L-Mg<sub>2</sub>NF(110) slab, 5.9 Å thin film | SevenNet-l3i5 (machine-learned potential) | surface energy: 1.74 J/m²
La<sub>3</sub>Pd<sub>2</sub>Sn<sub>4</sub>(010) slab [C2/m], 9.4 Å thin film | DFT-PBEsol | surface energy: 1.07 J/m²
AuSbTe [C2/c], (110) surface, 8.4 Å film | vdW-DF2 (remark: doubtful: it includes the strain energy of another functional's geometry) | surface energy: 0.18 J/m²
Ti<sub>2</sub>TaMn(110) slab [P4/mmm], 16.8 Å thin film | DFT-r2SCAN | surface energy: 2.41 J/m²
AgGaS2 [Pmn21], (100) surface, 3.9 Å film | DFT-r2SCAN | surface energy: 0.24 J/m²
Sc<sub>2</sub>TiNbGe<sub>2</sub>(001) slab [P-4m2], 7.3 Å thin film | r²SCAN+SOC | surface energy: 1.03 J/m²
FeIrGa [P-62m], (10-10) surface, 10.3 Å film | DFT-PBEsol | surface energy: 2.13 J/m²
AlB2-type TaB2 [P6/mmm], (11-20) surface, 6.2 Å film | DFT (LDA) (remark: doubtful: it includes the strain energy of another functional's geometry) | surface energy: 3.03 J/m²
CsLiMgS<sub>2</sub>(100) slab [I-4m2], 4.2 Å thin film | HSEsol (remark: doubtful: it includes the strain energy of another functional's geometry) | surface energy: 0.44 J/m²
Mg6AgAl [I4/mmm], (100) surface, 11.2 Å film | DFT-PBEsol | surface energy: 0.82 J/m²
Ti<sub>2</sub>NbZn<sub>3</sub>(110) slab [P4/mmm], 7.9 Å thin film | DFT-r2SCAN | surface energy: 1.95 J/m²
Sn<sub>2</sub>HgS<sub>3</sub>(110) slab [I4/mmm], 11.5 Å thin film | r²SCAN-L (remark: doubtful: it includes the strain energy of another functional's geometry) | surface energy: 0.01 J/m²
FeCo<sub>5</sub>Ni<sub>2</sub>(100) slab [I4/mmm], 6.9 Å thin film | DFT-r2SCAN | surface energy: 2.44 J/m²
Y<sub>6</sub>AlTe<sub>2</sub>(10-10) slab [P-62m], 14.2 Å thin film | DFT-PBEsol | surface energy: 0.80 J/m²
LaNiAs2 [P4/nmm], (100) surface, 5.9 Å film | DFT-PBEsol | surface energy: 1.12 J/m²
rubidium pentafluoroantimonate(III) [Cmcm], (001) facet, 10.2 Å thin film | DFT-HSE06 | surface energy: 0.25 J/m²